Simulation summary

Compound & Case & Method & Remark & Defect segregation energy with respect to bulk Al3Sc (negative = bound) [eV] \\
\hline
diffusion of the pair of substitutional Cl and a vacancy on Al sites along the coincidence interface of Al3Sc(111) with Ru(0001) & 3:13 lattice match, 16.1° rotation, strains of 2.7% and 2.7% in Ru & DFT (r2SCAN) & this method missed its lab check; an idealized interface & -1.27 \\
diffusion of the pair of substitutional Si and a vacancy on Al sites along the coincidence interface of Al3Sc(111) with Ta-terminated WC-type TaN(0001) & commensurate 1:4 interface supercell, rotated 0°, TaN strained -1.6%/-1.6% & RPBE & the same calculation in r2SCAN missed its lab check; an idealized interface & 0.00 \\